First-principles data

HSE06 hybrid DFT run on RbMg6AlGe3O13(OH)F (P-1, #2) finished: calculated Eg (direct) = 5.10 eV